transition-state theory on ωB97M-V//r²SCAN+rVV10 run on α-cristobalite SiO₂(101) with 4.9 ≡Si-OH per nm² (one OH per surface Si bearing it), etch step (*O)3Si(OH) + HF(g) → (*O)3SiF + H2O(g) (HF replacing OH), 1.63 nm² cell (remark: r2SCAN+rVV10 missed its lab check on barriers) finished: log10 of the reaction rate per free site (s⁻¹) from the gas at 1 Torr and 25 °C = -8.6, log10 of the reaction rate per free site (s⁻¹) from the gas at 1 Torr and 250 °C = -3.9, log10 of the reaction rate per free site (s⁻¹) from the gas at 1 Torr and 600 °C = -1.4, log10 k_ads→TS (s⁻¹) at 25 °C, adsorbed state as reactant = -7.6, log10 k_ads→TS (s⁻¹) at 250 °C, adsorbed state as reactant = 1.0, log10 k_ads→TS (s⁻¹) at 600 °C, adsorbed state as reactant = 5.6
transition-state theory on HSE06-D3(BJ)//r²SCAN+rVV10 run on Cl-covered Si(001)-2×1, reaction GeH4(g) + Cl* → GeH3* + HCl(g) (exchange with a surface group; the two bonds swap partners) at a surface Si atom, 2.36 nm² cell (remark: not checked against measurements) finished: log10 of the reaction rate per free site in s⁻¹ from the gas at 1 Torr and 400 °C = -9.4, log10 of the reaction rate per free site in s⁻¹ from the gas at 1 Torr and 600 °C = -6.4, log10 of the reaction rate per free site in s⁻¹ from the gas at 1 Torr and 800 °C = -4.6, log10 of the reaction rate per free site in s⁻¹ from the gas at 1 Torr and 1000 °C = -3.3
transition-state theory on r²SCAN+rVV10 run on otherwise H-covered Si0.5Ge0.5(001)-2×1, strained to the lattice of Si (−2.0%), reaction Si2H6(g) → SiH3* + SiH3* (dissociative adsorption) at the two atoms of one dimer (bare Ge and bare Ge), 2.36 nm² cell (remark: this method missed its lab check on barriers; one random arrangement of the alloy) finished: log10 of the reaction rate per free site in s⁻¹ from the gas at 1 Torr and 400 °C = 0.9, log10 of the reaction rate per free site in s⁻¹ from the gas at 1 Torr and 600 °C = 1.0, log10 of the reaction rate per free site in s⁻¹ from the gas at 1 Torr and 800 °C = 1.2, log10 of the reaction rate per free site in s⁻¹ from the gas at 1 Torr and 1000 °C = 1.3, log10 k_ads→TS (k in s⁻¹) at 400 °C = 8.4, log10 k_ads→TS (k in s⁻¹) at 600 °C = 9.2